DFT results

We ran PBE+D3(BJ) on trigonal Pt2SeSTe2 (P3m1, #156) (1/1 SL) and found that its formation energy per atom is -0.38 eV per atom.